{"formula": "TlMnVCl6(11-20) surface", "sg": "P312", "case": "6.3 Å thick film", "xc": "HSE06", "theoretical E_gap [eV]": 3.13}
{"formula": "Hf3ZrSe12", "sg": "Cm", "xc": "HSE06+D3", "theoretical E_gap [eV]": 1.12}
{"formula": "BeZn3Te2S2", "sg": "Cmm2", "xc": "DD-RSH-CAM", "theoretical E_gap [eV]": 2.29}
{"formula": "GdAl2Si2", "sg": "P-3m1", "case": "(11-20) surface, 6.3 Å film", "xc": "EV93", "theoretical E_gap [eV]": 0.00}